| Compound | System | Functional | Remark | Result |
|---|---|---|---|---|
| missing O atom with N added, near the boundary of amorphous HfO<sub>2</sub> on amorphous InGaZn<sub>4</sub>O<sub>7</sub> | a-HfO<sub>2</sub> side of interface 1, d = 1.0 Å | hybrid DFT (HSE06) | one site in one model; this method missed its lab check | isotropic 14N hyperfine splitting constant of the atom bearing the most spin density, in the +4 charge state 30.4 MHz |
| amorphous InGaZnO4 with 6.9 OH per nm² | band of the Ga-O stretch of OH bonded to Ga (mixed with the Sn-O stretch of O bonded to Ga, In and Sn; Ga-O stretch of O bonded to Ga, In and Sn; 2 modes per cell) at the reacting site after the step O-SnMe3* + H2O → O-SnMe2(OH)* + CH4 (earlier: SnMe4 binds at O-H and loses Me as CH4), 1.2 nm² cell | rev-vdW-DF2 | not checked against measurements; one small patch, and a learned potential made the glass; the product may have lower forms | absolute IR intensity A per cell (E-field perpendicular to the surface) 84 km/mol |